{"formula": "non-crystalline SiO2 with 4.1 surface OH groups per square nanometer", "case": "tricarbonyl(cycloheptatriene)molybdenum adsorbed, 10 Pa gas pressure, 1.45 nm² cell", "xc": "transition-state theory on ωB97M-V//r2SCAN+rVV10", "remark": "not checked against measurements; one patch of a glass that a learned potential made; the slab has a lower form", "log10 of the equilibrium fractional coverage by the intact molecule at 250 °C, ignoring reactions": -5.0}
{"formula": "non-crystalline HfO2 with 6.7 surface OH groups per square nanometer", "case": "H2O adsorbed on a full inhibitor layer of benzenethiol (bound by PhSH + OH* → C6H5S* + H2O; 4.2 per nm²), 10 Pa gas pressure, 1.19 nm² cell", "xc": "transition-state theory on ωB97M-V//r2SCAN+rVV10", "remark": "r2SCAN+rVV10 missed its lab check on layers' densities and losses; one patch of a glass that a learned potential made", "log10 of the equilibrium fractional coverage by the intact molecule at 250 °C, ignoring reactions": -1.8}
{"formula": "clean W(110)", "case": "(cyclopentadienyl)tris(dimethylamido)hafnium adsorbed on a full inhibitor layer of HCOOH (bound by HCOOH → CHO2* + ½ H2; 7.4 per nm²), 10 Pa gas pressure, 1.48 nm² cell", "xc": "transition-state theory on rev-vdW-DF2//r2SCAN+rVV10", "remark": "not checked against measurements; with estimated vibrations", "log10 of the equilibrium fractional coverage by the intact molecule at 250 °C, ignoring reactions": -12.5}
{"formula": "a-Si3N4 with an areal density of 4.3 per nm² for NH2 and 4.3 per nm² for NH", "case": "methoxo(methyl)bis(methylcyclopentadienyl)hafnium adsorbed on a full inhibitor layer of acetylacetone (enol) (bound by Hacac + NH2* → C5H7O2* + NH3; 3.4 per nm²), 10 Pa gas pressure, 1.16 nm² cell", "xc": "transition-state theory on ωB97M-V//r2SCAN+rVV10", "remark": "not checked against measurements; one patch of a glass that a learned potential made; the slab has a lower form; with estimated vibrations", "log10 of the equilibrium fractional coverage by the intact molecule at 250 °C, ignoring reactions": -6.9}
{"formula": "amorphous Si2N2O surface model with NH2, OH and NH groups at respective areal densities of 1.7, 3.4 and 3.4 nm⁻²", "case": "tricarbonyl(trimethylenemethane)ruthenium adsorbed on a full inhibitor layer of (dimethylamino)trimethylsilane (bound by SiMe3(NMe2) + H* → SiC3H9* + C2H7N; 2.5 per nm²), 10 Pa gas pressure, 1.18 nm² cell", "xc": "transition-state theory on optB88-vdW//r2SCAN+rVV10", "remark": "not checked against measurements; one patch of a glass that a learned potential made; the slab has a lower form; with estimated vibrations", "log10 of the equilibrium fractional coverage by the intact molecule at 250 °C, ignoring reactions": -8.7}
{"formula": "monoclinic ZrO2(-111), hydroxylated (4.5 bridging OH per nm²)", "case": "MoO2Cl2 adsorbed on a full inhibitor layer of butanal (bound by butanal + H* → C4H9O*; 3.0 per nm²), 10 Pa gas pressure, 1.33 nm² cell", "xc": "transition-state theory on r2SCAN+rVV10", "remark": "not checked against measurements; it binds more strongly between the inhibitors; rates may be too high at low temperature; with estimated vibrations", "log10 of the equilibrium fractional coverage by the intact molecule at 400 °C, ignoring reactions": -3.8}
{"formula": "clean TiN (100) facet", "case": "RuO4 adsorbed on a full inhibitor layer of butylamine (bound by BuNH2 → C4H10N* + ½ H2; 5.6 per nm²), less one molecule per cell,, 10 Pa gas pressure, 1.78 nm² cell", "xc": "transition-state theory on rev-vdW-DF2//r2SCAN+rVV10", "remark": "not checked against measurements; the adsorbed precursor has a lower state, perhaps behind a barrier; with estimated vibrations", "log10 of the equilibrium fractional coverage by the intact molecule at 250 °C, ignoring reactions": 0.0}
{"formula": "amorphous Al2O3 with 7.2 OH per nm²", "case": "MoO2Cl2 adsorbed on a full inhibitor layer of acetylacetone (enol) (bound by Hacac + OH* → C5H7O2* + H2O; 3.6 per nm²), less one molecule per cell,, 1.11 nm² cell, gas at 10 Pa", "xc": "transition-state theory on rev-vdW-DF2//r2SCAN+rVV10", "remark": "not checked against measurements; it binds more strongly between the inhibitors; one patch of a glass that a learned potential made; rates may be too high at low temperature; the slab has a lower form; with estimated vibrations", "log10 of the equilibrium fractional coverage by the intact molecule at 400 °C, ignoring reactions": -11.1}